Q: What does DFT-r2SCAN give for TaRe2Ga (P4/mmm)?
A: The volume is 15.3 Å³/atom.

Q: What does DFT-PBEsol give for HfSiGe2O8 (C2/m, no. 12) (33% unlike-species pairs, C2/m ordering)?
A: The volume is 9.9 Å³/atom.

Q: What does EAM (force field) give for Zr3TaPt4Pd8 (I4/mmm, no. 139)?
A: The lowest optical phonon at the zone centre (negative if imaginary) is 32.05 cm⁻¹.

Q: What does DFT (LDA) give for Ti2CrIr2NiAl2 (P-4m2, no. 115) (using the Ti2CrIr2NiGa2 cell parameters)?
A: The density of states within about 0.2 eV of the Fermi level is 0.573 states/eV per atom, the spin polarisation near the Fermi level is -30.81 %, the largest spin moment on one atom is 1.089 μB, the magnetocrystalline anisotropy (positive for an easy axis) is -0.056 meV/atom, the magnetocrystalline anisotropy per volume (positive for an easy axis) is -0.683 MJ/m³ and the orbital moment of the most magnetic element is 0.031 μB.